Simulation summary

Task: estimate the PBEsol result for rhombohedral Sc₂CS (space group R3m) (keeping the In₂CS lattice) (remark: without LO-TO splitting).
Answer: highest Γ-point phonon frequency 635 1/cm